Calculated properties

SnZnSe2 (R3m, No. 160), under 1 GPa pressure
functional: vdW-DF2
wavenumber of the lowest-lying optical phonon at the Brillouin zone centre (negative if imaginary): 30.32 cm-1

Ag3In2GaO6 (C2/m, No. 12)
functional: r2SCAN
wavenumber of the lowest-lying optical phonon at the Brillouin zone centre (negative if imaginary): 61.72 cm-1

Sb2Te2Se (P21/m, No. 11)
functional: PBEsol
wavenumber of the lowest-lying optical phonon at the Brillouin zone centre (negative if imaginary): 31.05 cm-1

MgZn7O8 (P3m1, No. 156), biaxial ε∥ = +3%, (0001) plane
functional: r2SCAN
wavenumber of the lowest-lying optical phonon at the Brillouin zone centre (negative if imaginary): 89.59 cm-1
average high-frequency dielectric constant: 4.096
orientationally averaged refractive index in the long-wavelength limit: 2.024

CsAgSnCl6 (P312, No. 149), under +2.25% shear between [11-20] and [1-100]
functional: PBEsol
wavenumber of the lowest-lying optical phonon at the Brillouin zone centre (negative if imaginary): 21.16 cm-1
average high-frequency dielectric constant: 2.861
orientationally averaged refractive index in the long-wavelength limit: 1.692

Ba10CaLa (I4/mmm)
functional: r2SCAN
wavenumber of the lowest-lying optical phonon at the Brillouin zone centre (negative if imaginary): 30.10 cm-1

Ge2SSe (I-42d, No. 122)
functional: r2SCAN
wavenumber of the lowest-lying optical phonon at the Brillouin zone centre (negative if imaginary): -156.6 cm-1

CaO, under +1.5% shear between [110] and [001]
functional: r2SCAN
wavenumber of the lowest-lying optical phonon at the Brillouin zone centre (negative if imaginary): 290.7 cm-1